{"formula": "amorphous Al2O3 with 7.2 F per nm²", "case": "surface O atom (bonded to 3 Al; 2.1 Å below the surface's top heavy atom; one of 7 alike)", "xc": "r²SCAN+rVV10", "remark": "one small patch, and a learned potential made the glass; the surface is metastable, as it has a lower form", "minimum O–Al bond length [Å]": 1.82, "largest bond length d(O–Al) [Å]": 1.89}